First-principles data

Within PBE+D3(BJ), ZrSSe in P2₁/m is found to have an average distance from the Zr site to its 6 nearest neighbors of 2.622 angstrom.
Within PBEsol, Zr₄VCr₂N₇ in C2/m is found to have an average distance from the Zr site to its 6 nearest neighbors of 2.219 angstrom.
Within PBEsol, ZrSi₃O₈ in C2/m is found to have an average distance from the Zr site to its 6 nearest neighbors of 2.054 angstrom.
ordered ZrSe₀.₇₅Te₁.₂₅ in Pm was studied in rev-vdW-DF2, where its average distance from the Zr site to its 6 nearest neighbors equals 2.845 angstrom.
Within r²SCAN, ZrNb3C2N2 in Pm is found to have an average distance from the Zr site to its 6 nearest neighbors of 2.317 angstrom.
Within PBEsol, Zr₃SiO₈ in C2/m is found to have an average distance from the Zr site to its 6 nearest neighbors of 2.094 angstrom.